## amorphous InGaZnO4 cooled from the melt at 270 K/ps, Zn atom (bonded to 4 O; 3.07 Å from the defect) at an O vacancy (charge +2; the missing O was bonded to 2 In and 2 Zn; nearest metals In at 2.2 Å, In at 2.4 Å, Zn at 2.7 Å, Zn at 2.9 Å and Zn at 3.1 Å)
r²SCAN results
remark: such values missed their lab check; a learned potential made the glass
quadrupole coupling C_Q of ⁶⁷Zn: 28.1 MHz
field-gradient asymmetry η: 0.80